Computed values

At the r2SCAN+rVV10 level, the reaction GeH4(g) → GeH3* + H* (dissociative adsorption; GeH3 goes to the Si atom and H to the As atom) at the two atoms of one dimer (bare Si and bare As) on clean Si(001)-2×1 (2.36 nm² cell) shows a d(Ge–Si) at the TS (bond formed) of 3.10 Å, a d(H–As) at the TS (bond formed) of 1.70 Å, a TS bond length of the Ge–H bond that is cleaved of 1.94 Å and a lower bound on the imaginary frequency of the transition state of 462 cm⁻¹.

At the GGA-PBEsol level, the antiphase boundary on (0 1 1) with displacement vector 1/2[1 0 0] in fluorite PtAl2 (remark: not checked against measurements) shows a γ_APB of 0.414 J/m2.

According to GGA-PBEsol, the tungsten (110) surface with a quarter of its top-layer atoms replaced by platinum (remark: the added element's arrangement is assumed) has a work function φ of 4.9 eV.

At the r2SCAN on HSE06 geometries level, a P-for-O substitution (P_O) in indium gallium zinc oxide (InGaZnO4) (space group P2/m) (Ga and Zn ordered in rows, charge 0, spin 1/2, on the O site with 2 Ga and 2 Zn at a mean 2.03 Å, about Cs symmetry, nucleus: O with 2 Ga at 1.86 to 1.87 Å and 1 Zn at 2.04 Å, 2.96 Å from the atom with the most spin) (remark: this charge is never the stable one) shows a quadrupolar coupling constant χ of oxygen-17 of 6.40 MHz and a site spin magnetisation (Voronoi-cell integration) of 0.041 electrons.